Ca2RhH5 (P4/nmm, no. 129)
functional: r2SCAN meta-GGA
net spin moment: 0.00 μB/atom